Calculated properties

Within HISS, interstitial H near the interface of HfO$_{2}$/SiO$_{2}$ on Si(110) (0.6 Å into Si from interface 1, upper Si(110)/SiO$_{2}$ interface, 1 Si bonds at q = +1, 1 Si bonds at q = -1) (remark: one site in one model; a metastable level in HSE06; its depth differs with its charge; the same calculation in HSE06 missed its lab check) is found to have a 0/-1 CTL with respect to the VBM of Si of 0.83 eV.

A Si dangling bond (backed by three Si, a centre of the Pb family) with added O near the interface of Si(001)/Si$_{4}$O$_{5}$N$_{2}$ interface (distance from interface 1 into the Si: 0.9 Å) was studied in TASK (remark: one site in one model; a lower structure may be missing; the passivant also bonds to other atoms; its rebonding leaves an atom further out short of a bond; the same calculation in HSE06 missed its lab check), where its 0/-1 CTL with respect to the VBM of Si equals 0.85 eV.

Pt on Si's site near the interface of SiO2 on Si(001) (3.6 Å into the Si from interface 1) was studied in r2SCAN meta-GGA (remark: one site in one model; one charge is only metastable), where its +2/+1 CTL with respect to the VBM of Si equals -0.30 eV, its +1/0 CTL with respect to the VBM of Si equals -0.13 eV and its -1/-2 CTL with respect to the VBM of Si equals 1.05 eV.